First-principles data

rhombohedral ordered Si₀.₃₇₅Ge₀.₆₂₅ [R3m]
functional: PBEsol
heat of formation: 0.01 eV atom⁻¹

orthorhombic Ta₃N₅ (tritantalum pentanitride) [Cmcm], +1.5% biaxial strain in the (010) plane
functional: PET-OMAD-S (machine-learned potential)
ΔE vs. the undeformed cell: 7.512 meV/atom
mean in-plane stress (negative in compression): 6.136 GPa

rhombohedral aluminum carbide Al₃C [R3̄m]
functional: BEEF-vdW
heat of formation: -0.01 eV atom⁻¹

trigonal CsTiO₆I [P312]
functional: r²SCAN+D3(BJ)
remark: doubtful
hole conductivity effective mass (directional harmonic mean): 1.960 m₀

orthorhombic Mg₄TeS₂Se [Pmm2]
functional: optB88-vdW
atomic volume: 26.8 Å^3/atom

GeC [P42/mnm]
functional: GFN1-xTB (tight binding)
atomic volume: 13.1 Å^3/atom

HfNb2Mo3 [Amm2]
functional: HSE06
calculated Eg: 0.00 eV

Zr3InB4 [Pmmm]
functional: r2SCAN
N(E) within ~0.2 eV of EF: 0.306 states/eV per atom

Mg6SO3Se2 [P1]
functional: PBEsol
atomic volume: 17.2 Å^3/atom

CaMgAu2 [P4/mmm]
functional: PET-OMat-S (machine-learned potential)
C44: 26.43 GPa
Poisson's ratio (Voigt–Reuss–Hill average): 0.341
isotropic aggregate VP: 3.157 km s⁻¹
isotropic aggregate VS: 1.550 km s⁻¹
elastic Debye temperature θD: 187.5 K

tetragonal indium nickel silicide InNi₂Si₂ [I4/mmm]
functional: PBEsol
atomic volume: 14.5 Å^3/atom

tetragonal Hf₂PdAg intermetallic [P4/mmm]
functional: r2SCAN
lowest ω_opt(Γ) (< 0 if imaginary): 66.55 1/cm